Compound  Symmetry  Case  Functional  Remark  Result
a-InGaZnO4  -  O atom (bonded to 1 In, 2 Ga and 1 Zn; 3.45 Å from the defect) at interstitial H (charge +1; as a hydroxyl; nearest metals Zn at 2.2 Å, Zn at 2.4 Å, Zn at 2.7 Å, In at 2.7 Å and In at 2.9 Å)  r2SCAN meta-GGA  such values missed their lab check; a learned potential made the glass  ¹⁷O quadrupole coupling C_Q (eQV_zz/h) -2.80 MHz; quadrupole asymmetry parameter η 0.23
cation-codoped polar orthorhombic ZrO2 containing Sc (3.12% of cation sites) and V (3.12% of cation sites)  -  zero external stress, one Zr30ScVO64 SQS supercell, one domain, index 1 for the long axis and 3 for the polar axis, pointing along P relative to fluorite  r2SCAN meta-GGA  not checked against measurements  piezoelectric modulus e33 -1.59 C m⁻²; piezoelectric modulus e31 -2.40 C m⁻²; piezoelectric modulus e32 -2.02 C m⁻²; piezoelectric modulus e15 -0.46 C m⁻²; piezoelectric modulus e24 0.72 C m⁻²
gaseous RuFCl3  -  name: trichlorofluororuthenium  binary-encounter-Bethe (BEB) theory on Hartree-Fock orbitals with an ωB97M-V threshold  not checked against measurements; Hartree-Fock's electronic state may differ from DFT's; a ground state's spin is unsure  peak total electron-impact ionisation cross-section 13.8 Å²; electron energy E_max at peak ionization cross section 80 eV
amorphous In-Ga-Zn oxide (In:Ga:Zn = 4:1:1)  -  12 non-hydroxyl O atoms (those within 4 Å of the defect) at interstitial H (charge -1; as a hydroxyl; nearest metals In at 2.4 Å, Zn at 2.5 Å, In at 2.5 Å, In at 2.8 Å and In at 2.9 Å)  r2SCAN meta-GGA  not checked against measurements; a learned potential made the glass; metals trap two of the electrons, and in HSE06 such forms are almost never as stable as charge +1; includes a lasting rearrangement of the glass; without the cell's charged background, about 0.2 eV higher per unit of positive charge  mean initial-state O 1s core-level shift (CLS) in binding energy vs. the same atoms without the defect -0.20 eV
amorphous GaZnO_x (Ga/Zn = 1/5)  -  O atom (bonded to 4 Zn; 2.80 Å from the defect) at interstitial H (charge -1; as H on metal; nearest metals Zn at 1.6 Å, Zn at 1.8 Å, Zn at 1.9 Å, Zn at 3.3 Å and Zn at 3.4 Å)  r2SCAN meta-GGA  not checked against measurements; a learned potential made the glass; usually not the lowest form at this charge; without the cell's charged background, about 0.2 eV higher per unit of positive charge; with the core hole its sign may differ  ΔEB(O 1s, initial state) with respect to the pristine-film O average -0.02 eV; initial-state O 1s core-level shift (CLS) from the same atom's binding energy in the pristine structure -0.30 eV
gaseous Hf(iPr)(OMe)3  -  name: isopropyltrimethoxohafnium  binary-encounter-Bethe (BEB) theory on Hartree-Fock orbitals with an ωB97M-V threshold  not checked against measurements; Hartree-Fock's electronic state may differ from DFT's  total electron-impact ionization cross section at 70 eV 25.0 Å²; total electron-impact ionization cross section at 100 eV 24.7 Å²; total electron-impact ionization cross section at 200 eV 20.1 Å²; total electron-impact ionization cross section at 500 eV 12.1 Å²; total electron-impact ionization cross section at 1000 eV 7.37 Å²
the reaction CH3CH2CO* → CH3CHCO* + H* on Co(0001)  -  -  optB88-vdW//rev-vdW-DF2  not checked against measurements  reaction energy with each species adsorbed separately 0.14 eV
Cu (111), bare  -  reaction AlEt3 → AlEt2* + Et* (AlEt3 = triethylaluminium), 0.88 nm² surface unit cell  r²SCAN+rVV10  not checked against measurements  reaction energy to the adsorbed products, relative to the separated reactants -1.42 eV
C2H6(ads) → C2H5(ads) + H(ads) on the Ir(211) surface  -  -  harmonic transition-state theory on RPBE//rev-vdW-DF2  -  300 °C reverse rate constant per site at unit coverages, log10(k/s⁻¹) 4.8; reactive sticking coefficient at 300 °C (log10) -6.2
gas-phase reaction AlF(OH)2 → Al(OH)2 + F  -  -  a collision-limit estimate on ωB97M(2)//PBE0-D3(BJ)  not checked against measurements  common logarithm of an upper bound on the high-pressure-limit rate constant in s⁻¹ at 200 °C -54.5; common logarithm of an upper bound on the high-pressure-limit rate constant in s⁻¹ at 300 °C -42.1; common logarithm of an upper bound on the high-pressure-limit rate constant in s⁻¹ at 400 °C -33.3
platinum iodide (Pt3I8)  P4_12_12, No. 92  -  r²SCAN+rVV10//rev-vdW-DF2  not checked against measurements  harmonic formation enthalpy at 298 K relative to solid Pt and gaseous I2 at 1 bar -0.454 eV/atom
(111) face of silicon with all top-layer atoms singly terminated by CH3  -  etch step (*Si)3Si(CH3) + H2O(g) + H2O(g) → (*Si)2Si(CH3)(OH) + *SiH + H2O(g) (H2O breaking the Si-Si back bond, with a second H2O as the proton's relay), 1.15 nm² supercell  HSE06-D3(BJ)//r²SCAN+rVV10  its k-points omit Γ, so the gap may be too wide  theoretical E_gap (thin slab, incl. surface states, before reaction) 1.81 eV; highest occupied level of the slab relative to the vacuum level before reaction -4.37 eV; E_LUMO (slab, before reaction, vs. vacuum) -2.56 eV; theoretical E_LUMO − E_HOMO of the reacted thin slab (surface states counted, any gas product removed) 1.88 eV; vacuum-referenced energy of the slab's highest occupied state after reaction and desorption of any volatile product -4.60 eV; E_LUMO − E_vac of the slab (after the step, any gaseous product desorbed) -2.72 eV
gaseous AgF2  -  name: silver difluoride  binary-encounter-Bethe (BEB) theory on Hartree-Fock orbitals with an ωB97M-V threshold  not checked against measurements; Hartree-Fock's electronic state may differ from DFT's  rate coefficient for ionization by electron impact (Maxwell–Boltzmann distribution, k_BT_e = 2 eV) 3.3e-17 m³/s; rate coefficient for ionization by electron impact (Maxwell–Boltzmann distribution, k_BT_e = 3 eV) 4.2e-16 m³/s; rate coefficient for ionization by electron impact (Maxwell–Boltzmann distribution, k_BT_e = 5 eV) 4e-15 m³/s; rate coefficient for ionization by electron impact (Maxwell–Boltzmann distribution, k_BT_e = 10 eV) 2.9e-14 m³/s
4H-SiC  P63mc  F on C's site next to N on C's site, in its lowest form at each charge  HSE06 hybrid DFT  it may have changed its form; a charge isn't stable at this strain; not checked against measurements  formation energy at -2% (001) biaxial strain relative to the unstrained crystal, charge state -1, Fermi level at the valence band maximum -265 meV
a free-standing (011) film of 8 cation layers cut from monoclinic (P21/c) ZrO2  -  with 4 H2O taken up on each face per 38 Å² cell  r²SCAN+rVV10  not checked against measurements  mean cation–O bond length for 3-coordinate O at the surface 2.10 angstrom; average Bader charge of surface O_3c -1.31 e; avg. M–OH bond length (surface OH, bound to 1 cation) 2.11 angstrom; mean Bader charge of surface μ_1-OH -0.69 e; average M–OH bond length for surface OH coordinated to 2 cations 2.13 angstrom; average Bader charge of surface OH bonded to 2 cations -0.68 e
dissociation of adsorbed TiNCl into adsorbed TiN and Cl on N/Ti-terminated TiN(100)  -  -  rev-vdW-DF2  -  d(Ti–Cl) at the transition state for the bond being cleaved 3.76 angstrom; imaginary frequency of the transition state (magnitude, rigid slab) 59 cm⁻¹; net charge on the adsorbate at the saddle point (Bader partitioning) -0.74 e; ZPE correction to Ea,fwd -0.01 eV